Calculated properties

formula & method & remark & common logarithm of an upper bound on the high-pressure-limit rate constant in s⁻¹ at 200 °C & common logarithm of an upper bound on the high-pressure-limit rate constant in s⁻¹ at 300 °C & common logarithm of an upper bound on the high-pressure-limit rate constant in s⁻¹ at 400 °C \\
\hline
gas-phase reaction ZnCl → Zn + Cl & a collision-limit estimate on PBE0-D3(BJ) & not checked against measurements & -10.2 & -5.9 & -2.9 \\